BiZn2Sb3 in P212121, No. 19; r²SCAN+rVV10; volume per atom: 32 Å³/atom
MgSb2Te4 in R-3m, No. 166, temperature: 300, bands: hse06, carriers: electrons, doping: 19; AMSET without the carriers' screening of phonons (r²SCAN's bands fitted to HSE06's, with spin-orbit coupling); Seebeck coefficient calculated with AMSET at 300 K and an electron concentration of 10¹⁹ cm⁻³: -273 uV/K; peak n-type thermoelectric power factor S²σ at 300 K from AMSET: 46.5 μW/(cm K²); (S²σ)_max along the best-performing axis (n-type, T = 300 K, AMSET): 54.3 μW/(cm K²); ratio of the maximum n-type power factor along the best axis to the worst-axis power factor at the same carrier concentration (AMSET, 300 K): 1.3; peak n-type ZT at 300 K with an assumed lattice thermal conductivity: 0.56
Mo6ZrZn4N12 in P312, No. 149; r²SCANh; density ρ: 7.70 g/cm^3
AlMgSbTe in Pmn21, No. 31; r²SCAN+rVV10; enthalpy of formation: -0.6 eV atom⁻¹
Ti2O2N in Immm, No. 71; r²SCAN, from the optical spectrum; conduction-electron plasma energy: 3.09 eV
AuAg2Ge2Si3P6 in Cm, No. 8; r²SCAN (remark: without scattering by electrons; metallic, and in good metals electrons carry most of the heat; the lattice part leaves out scattering by electrons, so may be too high); lattice thermal conductivity along the a axis at 300 K from the Boltzmann transport equation with r2SCAN: 2.91 W/(m K); phonon thermal conductivity along b at 300 K from r²SCAN Boltzmann transport calculations: 5.45 W/(m K); lattice thermal conductivity along the c axis at 300 K (BTE, r2SCAN): 2.81 W/(m K); average LTC at 300 K excluding isotope scattering, from r2SCAN Boltzmann transport calculations: 3.76 W/(m K); largest eigenvalue of κ_lat (r2SCAN, phonon BTE, T = 300 K): 5.45 W/(m K)
Al4Be6NaSbO15 in R3m, No. 160, temperature: 300, grain: 20; Boltzmann equation in PET-MAD, on a structure that the potential relaxed and DFT didn't; κC/(κP + κC) at 300 K (phonon BTE, ML potential): 4.61 %; fraction of the scattering of heat-carrying phonons arising from four-phonon (4ph) processes at 300 K in a Boltzmann transport calculation with a machine learning interatomic potential (MLIP): 4.1 %; MLIP-BTE mean free path Λ50 at 50% thermal conductivity accumulation at 300 K: 78.0 nm; κ_lat (a axis, 300 K, MLIP-BTE): 13.93 W/(m K); lattice contribution to the thermal conductivity along b at 300 K (Boltzmann transport, ML interatomic potential): 13.93 W/(m K); κL along c at 300 K (MLIP-BTE): 10.55 W/(m K)
MoIn2S2 in P63/mmc, No. 194; rVV10; net magnetic moment μ: 0.0 μB/atom
ZnB3As3Se in R3m; r²SCAN; rigidity modulus: 79 GPa; elastic modulus: 191 GPa
Nb3Sc11O24 in P1, No. 1; HSE06; calculated band gap Eg: 4.8 eV
Al3Os2TcGe2 in P4/mmm, No. 123; r²SCAN; rigidity modulus: 143 GPa; elastic modulus: 350 GPa
Ca3CdO4 in Pm-3m; r²SCAN, of the electrons alone, at long wavelengths; birefringence δ: 0.000; refractive index n: 2.015
ScZrPd6 in P4/mmm, (112) surface; r²SCAN; workfunction: 4.6 eV
Ba10PtV6O24 in P-3; r²SCAN+U; rigidity modulus: 26 GPa; elastic modulus: 69 GPa
Sc4Ga4Ti7GeNb4Sb4O48 in Cm, No. 8; HSE06; calculated Eg (direct): 3.96 eV
calcium monophosphide (CaP) in Fm-3m, No. 225; r²SCAN; volume per atom: 25 Å³/atom
Ni3U in P63/mmc, No. 194; r²SCAN; net magnetic moment μ: 0.5 μB/atom
Ir4Ge5Te3 in P1; r²SCAN, with independent particles; k (film, λ = 193 nm): 2.57; film refractive index at 193 nm: 1.60; layer thickness d (OD = 3, λ = 193 nm): 42 nm
BiRbO3 in Pm-3m, No. 221, compare: structure; PBEsol against the same structure relaxed again; PBEsol energy relative to the lower-energy structure in its trial report: 98 meV atom⁻¹
LiNiGa in P-3m1, spin-orbit: if heavy; r²SCAN; r2SCAN resistivity of a square wire of width 8 nm at 300 K, including any spin-orbit correction: 17.3 micro-ohm cm
Sn2Ge3SiO12 in Cmm2, No. 35; r²SCAN; enthalpy of formation: -2.0 eV atom⁻¹
LaBS3 in Pna21, No. 33; r²SCAN; rigidity modulus: 24 GPa; elastic modulus: 63 GPa
ZrScLaBaO6 in Pmc21, No. 26; r²SCAN, of the electrons alone, at long wavelengths; birefringence δ: 0.026; refractive index n: 2.137
Nb2Zr in P4/nmm, No. 129; r²SCAN; relative width of the superconducting gap distribution on the Fermi surface in r2SCAN, with any spin-orbit coupling correction: 22 %; London magnetic penetration depth of the defect-free crystal (r2SCAN plus any SOC correction): 56 nm; ξ_clean (r²SCAN, incl. spin-orbit coupling correction, if any): 9 nm; λ × mean-squared phonon energy from r2SCAN (SOC correction included, if any): 325 meV²; ω_log: 10.1 meV